Q: What does r2SCAN+rVV10 give for MoF6 adsorbed on methyl-functionalized amorphous SiO2 (model of SiOCH) with 2.8 Si-CH3/nm² and 1.4 OH/nm² (lateral cell area: 1.45 nm²) (remark: one patch of a glass that a learned potential made; the slab may have a lower form)?
A: The dipole moment change per cell upon adsorption (positive end outward = positive) is -0.05 e Å, the shift in the adsorption energy due to zero-point vibrations is 0.02 eV and the harmonic entropy change of adsorption, ΔS_ads(250 °C, 1 bar) is -144 J/(mol K).

Task: estimate the rev-vdW-DF2 result for SiN(CH3)2 adsorbate on CoSi2(111), Si-terminated.
Answer: sum of net atomic Bader charges over the adsorbate 0.34 e, adsorption-induced work function change at a coverage of one adsorbate per 1.12 nm² -0.71 eV and highest unscaled harmonic adsorbate frequency ω_max 3001 cm^-1

Task: estimate the r2SCAN on r2SCAN+rVV10 geometries result for a Mo atom (in F6Mo; bonded to 6 F, and to O of the surface) of reacted MoF6 (turned into F6MoO (with O from the slab, on In and Zn)) on amorphous InGaZnO4 with 6.9 OH per nm² (coverage 0.86 per nm²) (remark: one small patch, and a learned potential made the glass; the surface is metastable, as it has a lower form; other products may be lower).
Answer: Bader atomic charge q(Mo) in the electronic ground state 3.00 e

Task: estimate the HSE06 on r2SCAN geometries result for a Ga atom (with a share of the trapped electrons; neighbours O at 1.86, 1.90, 2.01 and 2.18 Å; nearest metal In at 2.65 Å; 1.58 Å from the defect) at an O vacancy (charge 0; the missing O was bonded to 1 In and 3 Ga; nearest metals In at 1.5 Å, Ga at 1.6 Å, Ga at 2.7 Å, Ga at 2.7 Å and Ga at 3.1 Å) in amorphous ternary oxide containing indium and gallium in a mole ratio of 1 to 1 (remark: such values missed their lab check; a learned potential made the glass; includes a lasting rearrangement of the glass; the sign means little, as η is near 1).
Answer: ⁷¹Ga quadrupole coupling constant (C_Q) -17.9 MHz and quadrupolar asymmetry 0.98

Task: estimate the rev-vdW-DF2//r2SCAN+rVV10 result for the reaction Hf(OtBu)4 → Hf(OtBu)3* + OtBu* (Hf(OtBu)4 = tetrakis(tert-butoxo)hafnium) at a full inhibitor layer of trimethoxy(propyl)silane (bound by Si(nPr)(OMe)3 → SiC5H13O2* + CH2O* + ½ H2; 2.0 per nm²) on bare W(110) slab (lateral cell area: 1.48 nm²) (remark: not checked against measurements; from a constrained structure, not a true saddle; the inhibitors move aside, over an unknown barrier).
Answer: ΔETS (vs. separated reactants) 3.91 eV, activation barrier from the adsorbed state 4.81 eV and TS energy on the inhibited surface relative to that on the uninhibited surface, each at its best site 6.14 eV

Q: What does DD-r2SCAN give for a Cu_Ga center in zincblende GaAs (most stable configuration of each charge state)?
A: The (-/0) acceptor level above the valence band is 0.22 eV, the pressure coefficient of ε(0/-1) − EV is 0 meV/GPa and the pressure coefficient of EC − ε(0/-1) is 114 meV/GPa.
When GaAs (zincblende, F-43m) is measured, the defect level above the valence band is 0.15 eV (for Cu, acceptor).

Q: What does detailed balance with unit sticking on r2SCAN+rVV10//rev-vdW-DF2 give for RhCl3(ads) on RhAl(110) with Al/Rh termination (remark: the same calculation in rev-vdW-DF2 missed its lab check on binding energies; some starts fell apart, so it may be short-lived)?
A: The log10(kd/s⁻¹) for desorption at 200 °C is -34.2, the log10(kd/s⁻¹) for desorption at 300 °C is -25.2 and the log10(kd/s⁻¹) for desorption at 400 °C is -18.9.

Q: What does DFT-r2SCAN give for ZrO2:(Ga,Nb) in the polar Pca2₁ phase, on 3.12% and 3.12% of cation sites respectively (at zero stress, one Zr30GaNbO64 SQS realization, spatially uniform switching, roles of polar and spacer layers exchanged) (remark: not checked against measurements)?
A: The energy difference between the reversed and initial states at fixed dopant positions is -1.1 meV per formula unit and the ½ΔP on switching, c-axis component is 48.6 μC/cm2.

Task: estimate the DD-r2SCAN result for a vacancy of N next to a vacancy of Si in beta-Si3N4 in P63/m (on the N site with 3 Si neighbours at a mean 1.74 Å, net spin 0 μB at charge -1 and 1 μB at charge -2, in a metastable form at charge -2) (remark: a lower electronic state was found; one charge is never the lowest (negative U); one vibration describes it poorly; such values missed their lab check).
Answer: Huang–Rhys factor on the q = -1 potential energy surface, starting from the q = -2 structure 27, ħω_eff, charge state q = -1, along the -1/-2 configuration coordinate 92 meV, Huang–Rhys factor on the q = -2 potential energy surface, starting from the q = -1 structure 100 and ħω_eff, charge state q = -2, along the -1/-2 configuration coordinate 31 meV

Q: What does r2SCAN molecular dynamics give for the recoil ejection of HfF from the surface of amorphous HfO2 with 6.7 OH per nm², then modified (OH replaced by F: 0.8 per nm²) (COM kick to HfF along the outward normal, 6 Hf-O bonds to slab, group's Hf at depth 1.67 Å from topmost atom, A_cell = 1.19 nm², T = 0 K) (remark: not checked against measurements; may be off, as the trajectory didn't conserve energy well; the fragment may still share charge with the slab where its flight was stopped; a learned potential made the glass)?
A: The outward E_kin of HfF(OH)4 after escape (estimate for 15.4 eV recoil) is 0.23 eV.

Q: What does DFT-r2SCAN give for CaGaSn in P63/mmc (crystal structure from r2SCAN)?
A: The Fermi velocity averaged over the Fermi surface is 5.73 ×10⁵ m/s.

Task: estimate the DFT-PBEsol result for Pca2₁ Hf0.5Zr0.5O2 with 6.25% Yb on cation sites, compensated by vacancies on 1.56% of O sites (zero stress, one Hf15Zr15Yb2O63 SQS supercell, best unconstrained minimum-energy path found for switching 32 f.u.) (remark: not checked against measurements).
Answer: barrier height for polarization switching 38.5 meV per formula unit

Q: What does r2SCAN on r2SCAN+rVV10 geometries give for a Pca2_1 ZrO2 (011) slab in vacuum (8 cation layers) (polar axis c, in-plane lattice relaxed, with areas as cut, with 1 × (OH⁻ added on the positive face and H⁺ added on the negative face) per 38 Å² cell) (remark: not checked against measurements)?
A: The surface formation energy (mean of both faces, relative to the crystal and free H2O at 0 K) is 1.10 J m⁻², the E_form from bulk monoclinic P21/c and free molecular H2O at 0 K is 373.5 meV per cation and the energy of the parent bulk crystal relative to the bulk monoclinic (P21/c) phase is 50.0 meV per cation.

Q: What does r2SCAN on r2SCAN+rVV10 geometries give for the reaction Si-H + HF → Si-F + H2 of one molecule with one Si-H bond in amorphous SiN:H network in which H makes up 20% of the atoms (Si44N62H26 cell) (one 1.48 Å bond selected for low TS energy, d(Si–H) = 1.48 Å and d(Si–N) = 1.69, 1.72, 1.78 Å at the attacked Si, leaving H bonded to 1 Si) (remark: the same calculation in r2SCAN+rVV10 missed its lab check on reaction energies; the glass is a bond-switching model)?
A: The ΔE_rxn (vs. free molecule + empty glass, by-product removed to the gas phase, negative = favourable) is -1.52 eV.

Q: What does r2SCAN+rVV10 give for the reaction N2(g) → N2* (addition to dangling bonds; one N atom bonds to each site) at two top atoms that surface each other across a trough (bare Si and bare C) on 4H-SiC(11-20), otherwise H-terminated (1.07 nm² slab cell)?
A: The d_N-Si (new bond, final state) is 1.82 Å and the d_N-C (new bond, final state) is 1.58 Å.

Q: What does r2SCAN+rVV10 give for one Mo atom on suspended single-layer 1H-WSe2 containing one W vacancy (activated state for permeation through the membrane)?
A: The atom height above the monolayer mid-plane is 2.22 Å, the q_Bader(Mo) is 0.99 e, the m_Hirshfeld(Mo) is 2.45 μ_B, the total magnetic moment is 0 μ_B, the shortest Mo–Se distance d_min is 2.37 Å and the E_def of the sheet is 1.01 eV.

Task: estimate the RPBE result for interstitial N in Al3Nb in I4/mmm (D022 structure) (remark: not checked against measurements).
Answer: formation energy above that of the most favorable N site, at the Al-rich extreme where the formation energy of a native defect falls to zero 1.20 eV, formation energy above that of the most favorable N site, at the Nb-rich extreme where the formation energy of a native defect falls to zero 0.00 eV and defect formation energy relative to the lowest-energy N site, with chemical potentials halfway between their extremes 0.00 eV

Task: estimate the scalar-relativistic r2SCAN result for an isolated pair of neutral Ge and In atoms (lowest electronic state found, the interaction energy over the bare nuclei's repulsion) (remark: not checked against measurements).
Answer: screening function at an interatomic distance of 0.3 Å 0.127, screening function at an interatomic distance of 0.35 Å 0.0997, screening function at an interatomic distance of 0.4 Å 0.0803, screening function at an interatomic distance of 0.5 Å 0.0508, screening function at an interatomic distance of 0.6 Å 0.0333 and screening function at an interatomic distance of 0.7 Å 0.0230

Q: What does DFT-r2SCAN give for Al_Hf–H_i in HfZrO4 in Pc (polar orthorhombic, layer-by-layer Hf/Zr ordering on (001), defect charge 0)?
A: The mean Bader charge on 2 O atoms at 3.0 Å from the defect centre is -1.33 e, the Bader charge of one Hf atom 3.2 Å from the defect center is 2.64 e, the Bader charge of one Zr atom 3.3 Å from the defect center is 2.67 e, the Bader charge of one Hf atom 3.4 Å from the defect center is 2.65 e, the Bader charge of one Zr atom 3.4 Å from the defect center is 2.65 e and the Bader charge of one O atom 3.6 Å from the defect center is -1.32 e.

Task: estimate the harmonic transition-state theory on RPBE//rev-vdW-DF2 result for the reaction Ru(PhEt)(chd)* + O* → Ru(chd)* + cyclo[C(CH2CH3)CH(O)CHCHCHCH]* on Ru(10-15) (PhEt: ethylbenzene, chd: 1,3-cyclohexadiene) (remark: the saddle is only one stage's, and another may be higher; the barrier may be far too high, as the path may not begin at the reactant's lowest pose; the path may not begin at the reactant's pose; DFT didn't follow the whole path).
Answer: log10(k_rev/s⁻¹) at 300 °C, per site at unit coverages -0.6

Task: estimate the PBE0-D3(BJ)//ωB97X-D3(BJ) result for the dissociation of gaseous BH(PH3) into BH and PH3 (remark: not checked against measurements).
Answer: bond cleavage energy at 0 K 1.38 eV

Task: estimate the DFT-r2SCAN result for a C_Nb center in zeta-Nb2O5 (remark: the spin is unsure).
Answer: number of unpaired electrons per defect of charge +3 2, number of unpaired electrons per defect of charge -1 0.0 and local magnetic moment on the C atom in charge state +3, within its PAW sphere 0.00 μ_B

Task: estimate the CCSD(T)//ωB97X-D3(BJ) result for the gas-phase dissociative electron attachment e⁻ + AlMe(OH2) → Al(OH2)⁻ (rearranged) + CH3 (remark: not checked against measurements).
Answer: thermodynamic threshold energy at 0 K 0.16 eV

Q: What does ωB97M-V//ωB97X-D3(BJ) give for gaseous Rh(hfac)(cod) (name: (1,5-cyclooctadiene)(hexafluoroacetylacetonato)rhodium) (remark: not checked against measurements)?
A: The first vertical ionization energy is 7.76 eV, the adiabatic IP is 7.50 eV, the electron affinity at the fixed neutral geometry is 0.94 eV, the adiabatic electron affinity EA_ad is 1.42 eV and the anion VDE is 1.78 eV.

Task: estimate the RPBE//rev-vdW-DF2 result for the bond-breaking step MoOCl4* → MoOCl3* + Cl* on oxygen-precovered molybdenum (110), 6.2 O nm⁻² (simulation cell of 1.12 nm² in the surface plane) (remark: an adsorbed state may be short-lived; it may split as it lands; no saddle, as the path falls straight to the products).
Answer: peak energy of the proposed reaction pathway with respect to the adsorbed reactant 0.13 eV

Task: estimate the DFT (LDA) result for Pca2₁ ZrO2 with 12.5% Er on cation sites, compensated by vacancies on 3.12% of O sites (unstressed, one Zr28Er4O62 special quasi-random structure, single-domain, long axis labelled 1, positive 3 along the polarization relative to the fluorite parent phase) (remark: not checked against measurements; a more distorted form of the stress-free polar phase is lower).
Answer: C11 348 GPa, C22 374 GPa, C33 383 GPa, C23 141 GPa, C13 134 GPa and C12 160 GPa

Q: What does transition-state theory with Eckart tunneling on PW6B95-D3(BJ)//ωB97X-D3(BJ) give for the gas-phase reaction Hf(CH3O)3Cp + HOSiH2OSiH2OH → Hf(OSiH2OSiH2OH)(CH3O)2Cp + CH3OH (path: direct proton transfer from the second OH; second reactant: a molecular model of a pair of neighbouring silanols; surface modeled: silica) (remark: not checked against measurements; overstated, as the saddle lies below the reactants)?
A: The log10 of the bimolecular rate constant in cm³/(molecule·s) at 100 °C (high-pressure limit) is -11.7, the log10 of the bimolecular rate constant in cm³/(molecule·s) at 200 °C (high-pressure limit) is -13.1, the log10 of the bimolecular rate constant in cm³/(molecule·s) at 300 °C (high-pressure limit) is -14.0 and the log10 of the bimolecular rate constant in cm³/(molecule·s) at 400 °C (high-pressure limit) is -14.6.

Task: estimate the transition-state theory on ωB97M-V//PBE0-D3(BJ) result for the gas-phase reaction In(tBu)3 → InH(tBu)2 + Me2C=CH2 (remark: not checked against measurements).
Answer: log10 k_uni (s⁻¹) in the high-pressure limit at 200 °C -4.1, log10 k_uni (s⁻¹) in the high-pressure limit at 300 °C -1.1 and log10 k_uni (s⁻¹) in the high-pressure limit at 400 °C 1.0

Task: estimate the r2SCAN ΔSCF on r2SCAN+rVV10 geometries result for a surface Ti atom (bonded to 8 Si, and to N of the adsorbate; level with the adsorbate-free surface's top heavy atom) beside intact adsorbed pyridine on bare C54-phase TiSi2(001) (surface coverage 0.64 nm⁻²) (remark: its lab check passed, but had no case like this; the thin slab distorts; the surface is metastable, as it has a lower form; its calibration, in a metal, may not carry over).
Answer: BE(Ti 2p3/2) relative to the Fermi edge with single-line experimental calibration 453.95 eV

Task: estimate the ωB97M-V/SMD//B3LYP-D4 result for Si–N bond cleavage in Si(NH2)3-NHSi(CH3)3 (a cluster model of SiCN) by HF together with H3O⁺ in aqueous solution (3 additional explicit water molecules, 1 M preassociated etchant, associative pathway) (remark: this method missed its lab check).
Answer: electronic energy ΔE of the product complex referenced to the free reactants -286.6 kJ/mol

Q: What does LC-ωPBE-D3(BJ)/SMD//B3LYP-D4 give for the aqueous cleavage of the Ti-N bond of Ti(NH2)3-NHTi(NH2)3 (a cluster model of a nitrogen-rich nitride of Ti) by H3PO4 (3 additional explicit waters, etchant concentration 1 mol/L, via initial coordination of the entering group to the metal) (remark: this method missed its lab check; the change with temperature is unreliable; rough, as its top isn't a saddle; the metal has fewer neighbors than in many solids, so may react far more easily than its film; the metal may hold too few waters; ωB97M-V's barriers on metals are below measured ones; forms with a further bridge, which can be much lower, were left out)?
A: The log10(k_Eyring/s⁻¹) per bond at 80 °C with 1 mol/L etchant is 4.8 and the log10(k_Eyring/s⁻¹) per bond at 160 °C with 1 mol/L etchant is 6.3.

Task: estimate the DFT-r2SCAN result for an O atom (bonded to 1 In and 3 Zn; 3.97 Å from the defect) at an O vacancy holding one H (charge -1; as H on metal; the missing O was bonded to 1 In, 1 Ga and 2 Zn; nearest metals Zn at 1.6 Å, In at 1.6 Å, Zn at 2.1 Å, Zn at 2.4 Å and Ga at 2.9 Å) in amorphous multicomponent oxide with In, Ga and Zn cations in a mole ratio of 1:1:4 (remark: not checked against measurements; a learned potential made the glass; it may ionize in a larger cell; metals trap two of the electrons, and in HSE06 such forms are almost never as stable as charge +1; without the cell's charged background, about 0.2 eV higher per unit of positive charge; with the core hole its sign may differ).
Answer: initial-state O 1s binding energy relative to the average for oxygen in the defect-free film -0.38 eV and initial-state contribution to the O 1s binding energy shift, referenced to the same atom with no defect present 0.02 eV